compound; space group; method; high-frequency relative permittivity
magnesium thiogallate (MgGa2S4); C2/c, #15; DFT (PBE); 5.60